HSE predicts that SrInGaO4 [Pnma] has a calculated band gap of 3.83 eV.
r2SCAN+rVV10 gives sulvanite-type VCu₃Se₄ a calculated band gap of 0.99 eV.
r²SCAN gives VTiBiKO₆ [Pma2, #28] a calculated band gap of 1.29 eV.
r²SCAN predicts that orthorhombic Ca2Si [Pnma] has a calculated band gap of 0.54 eV. Measurements on it find a band gap of 0.9 eV (298 K).
HSE predicts that C₁₀H₈B₂F₂ [P1̄, #2] has a calculated band gap of 2.02 eV.
HSE gives Cu2S [P43212] a calculated band gap of 1.74 eV. Experiment gives Cu2S (phase not stated) a band gap of 1.2 eV (0 K).
HSE predicts that Ga₂MgN₂ [R3̄m, #166] has a calculated band gap of 2.35 eV.
r2SCANh gives wolframite-type WZnO₄ a calculated band gap of 4.20 eV.
DD-r2SCANH with spin-orbit coupling predicts that ilmenite-type SnMgO₃ [R3̄, #148] has a calculated band gap of 5.94 eV. As measured, SnMgO3 (phase not stated) has an optical gap of 3.38 eV (film, direct allowed, spray-deposited from 1:1 Mg:Sn solution, annealed at 500 C, Tauc plot).
HSEsol predicts that AuAgICl [Cc, #9] has a calculated band gap of 3.03 eV.
HSE gives Al₁₀MgN₂O₁₉ [C2/m, #12] a calculated band gap of 2.64 eV.
r²SCAN predicts that Mn₂LaNTe₂ [Imm2, #44] has a calculated band gap of 1.39 eV.